Computed values

HSE06 on r2SCAN geometries gives the recoil ejection of Si(OH) from the surface of Si(111), with one OH on each top Si atom (kick along the outward normal to the group Si(OH) as a whole, which has 3 Si-Si bonds to the surface and whose Si lies 2.15 Å below the highest atom, 1.15 nm² cell at 0 K) (remark: the same calculation in r2SCAN missed its lab check on differences between elements' cohesive energies) a frozen-fragment dissociation energy for loss of neutral Si(OH) of 6.24 eV.